First-principles data

ScSb2Se2S2Br (C2/m) / r²SCAN+D3(BJ)-ATM (remark: doubtful: it includes the strain energy of another functional's geometry) / mixing energy relative to ScSb2S4Br and ScSb2Se4Br in the C2/m structure -16.55 meV per atom